r2SCAN predicts that a Zn atom (neighbours O at 1.85, 1.86 and 2.04 Å; nearest metal Ga at 2.94 Å; 2.52 Å from the defect) at an O vacancy (charge +2; the missing O was bonded to 2 In, 1 Ga and 1 Zn; nearest metals Zn at 2.5 Å, In at 2.5 Å, Ga at 2.7 Å, In at 2.8 Å and Zn at 3.1 Å) in amorphous-phase InGaZnO4 (remark: such values missed their lab check; a learned potential made the glass) has a quadrupole coupling C_Q of ⁶⁷Zn of 48.8 MHz and a field-gradient asymmetry η of 0.81.